Computed values

F3InO3Tl2W (R3) / PET-OMat-S (machine-learned potential) (remark: doubtful: the cell and its end members may not have kept one structure) / energy of mixing from Tl3WO3F3 and In3WO3F3 in the R3 structure -4.277 meV/atom
F3In2O3TlW (R3) / r²SCAN (remark: doubtful: the cell and its end members may not have kept one structure) / energy of mixing from Tl3WO3F3 and In3WO3F3 in the R3 structure 1.269 meV/atom